With PBEsol, we obtain for Al₂AsBi (space group #21) a hole eff. mass (directional harmonic avg.) of 0.105 m_e, a VRH shear modulus G of 30.00 GPa, an isotropic Young's modulus in the Voigt–Reuss–Hill (VRH) scheme of 76.28 GPa, a ν_VRH of 0.271 and a longitudinal acoustic velocity (polycrystalline average) of 4.286 km/s.